gaseous InMe(NCO), name: (isocyanato)(methyl)indium | ωB97M-V//ωB97X-D3(BJ) (remark: not checked against measurements) | vertical ionization energy: 7.98 eV | adiabatic ionization energy: 6.93 eV | EA (vertical): 1.77 eV | EA (adiabatic): 2.24 eV | anion vertical detachment energy: 2.53 eV
interstitial H near the interface of SiO2 on Si0.5Ge0.5(001) strained to Si, 5.6 Å into the amorphous SiO2 from interface 1, bonded to 1 O at charge +1, bonded to 1 Si at charge -1 | HISS (remark: one site in one model; a metastable level in HSE06; its depth differs with its charge; the same calculation in HSE06 missed its lab check) | (0/-1) charge transition level above the VBM of Si0.5Ge0.5: 0.13 eV